Calculated properties

Within r2SCAN on r2SCAN+rVV10 geometries, a surface Ni atom (bonded to 6 Al and 4 Ni, and to O of the adsorbate; 0.2 Å below the adsorbate-free surface's top heavy atom) beside reacted CO2 (split into O (on Al and Ni) and CO (on Ni)) on NiAl(110) (clean surface) (coverage 1.08 per nm²) (remark: other products may be lower) is found to have a Bader charge of Ni (ground state) of -1.14 e and a Bader charge of Ni (with the core hole, counting its charge) of -0.50 e.